Calculations on MoS₂ (6L, AbA-BcB-AbA-BcB-CaC-AbA) (stacking sequence read from the bottom up, capital letters denote anions) with optB86b-vdW (remark: not checked against measurements) yield a calculated bandgap energy of 0.93 eV.